Computed values

monoclinic C₂H₇ClN₄O₅ (P2₁/c) (pressure: 2 GPa) was studied in PET-OMat-S+D3(BJ) (machine-learned potential) (remark: without LO-TO splitting), where its highest-frequency Γ mode without LO–TO splitting equals 3560 cm-1.

A 2D slab of HfSn₃Se₈ was studied in DFT (LDA) (remark: doubtful), where its work function φ equals 6.00 eV.